Simulation summary

r2SCAN run on SnAlLa2 (Amm2) finished: electrons per atom (filled shells, Sn 5s) = 1.3, band centre from the Fermi level (filled shells, Sn 5s) = -7.39 eV, electrons per atom (filled shells, Sn 5p) = 2.9, band centre from the Fermi level (filled shells, Sn 5p) = -2.03 eV
r2SCAN+rVV10 run on Re2CuAgO8 (C2/m) finished: electrons per atom (filled shells, Ag 4d) = 9.8, band centre from the valence band top (filled shells, Ag 4d) = -3.74 eV, electrons per atom (filled shells, Cu 3d) = 9.6, band centre from the valence band top (filled shells, Cu 3d) = -1.00 eV, electrons per atom (filled shells, Re 5d) = 3.9, band centre from the valence band top (filled shells, Re 5d) = -7.26 eV